Computed values

Q: What does r²SCAN+D3(BJ)-ATM give for SrCsH2F (space group P4/mmm, No. 123) (under 1.5 GPa)?
A: The theoretical smallest direct gap is 3.063 eV.

Q: What does rigid-ion Morse (force field) give for strontium zinc oxide (Sr3ZnO4) (space group Cmmm, No. 65) (remark: doubtful: it relaxed to a cell whose proportions differ from the given one's by over 8%)?
A: The lowest optical-branch frequency at the BZ center (negative for an imaginary mode) is -129.9 cm^-1.

Q: What does BEEF-vdW give for iron lead germanide (Fe3PbGe2) (space group P-6m2, No. 187) (using the Fe3Sn2Pb cell parameters)?
A: The density of states N(E) averaged over approximately EF ± 0.2 eV is 0.608 states/eV per atom, the DOS spin polarization near EF is -14.39 % and the highest spin magnetic moment among all atomic sites is 2.525 μ_B.

Q: What does PBEsol give for indium scandium aluminum antimonide (InScAl3Sb5) (space group Imm2, No. 44)?
A: The lowest optical-branch frequency at the BZ center (negative for an imaginary mode) is 24.15 cm^-1.